Compound; Symmetry; System; Theory; Computed band gap [eV]
GeSb2Se4; R3m; sheet, 1 layer; HSEsol; 0.3
Mo2Re2SeS7; -; sheet; PBE; 0.0
NbO2; -; sheet; HSE06; 0.0
MoSeTe; P3m1; sheet, 2 layers; PBEsol; 0.7